La7Rh3 [P6_3mc]
functional: DFT (PBEsol)
shear modulus: 17 GPa
Young's modulus: 46 GPa